Computed values

TPSS run on Ca3MgRh4N4 (space group I-42m) (remark: doubtful: it includes the strain energy of another functional's geometry) finished: energy of mixing from CaRhN and MgRhN in the P42/mmc structure = 2.404 meV/atom